Simulation summary

DFT-LDA predicts that As2 Cr1 Ni1 Se6 (space group No. 5) has a density of electronic states g(E) within roughly 0.2 eV on either side of the Fermi level of 0.282 states/eV per atom, a spin polarization P close to the Fermi level of -13.56 % and a largest local magnetic moment (spin contribution) of 2.177 μB.
DFT-LDA gives Mo2 Se2 Te6 W1 Zr1 (space group No. 6) (at 2 GPa) a density of electronic states g(E) within roughly 0.4 eV on either side of the Fermi level of 0.432 states/eV per atom.
r²SCAN predicts that Hf1 Pd1 Si2 (space group No. 51) (on the lattice of HfNiSi2) has a density of electronic states g(E) within roughly 0.2 eV on either side of the Fermi level of 0.435 states/eV per atom.
DFT-LDA predicts that ordered In$_{0.5}$Al$_{0.5}$N (space group No. 8) (remark: doubtful: it includes the strain energy of another functional's geometry) has a ΔH$_{f}$ of -0.9 eV per atom.
r²SCAN gives C2 Cd1 Co6 Ti1 (space group No. 123) a ΔH$_{f}$ of 0.0 eV per atom.
PET-OMAD-S (machine-learned potential) gives Ag1 Cu1 Mg1 (space group No. 74) a compression modulus of 88 GPa.
r²SCAN gives Fe1 Ge1 V1 (space group No. 189) (remark: doubtful: it includes the strain energy of another functional's geometry) a ΔH$_{f}$ of -0.1 eV per atom.
r²SCAN gives spinel Ni$_{2}$GeO$_{4}$ a net magnetic moment μ of 0.6 Bohr magnetons per atom.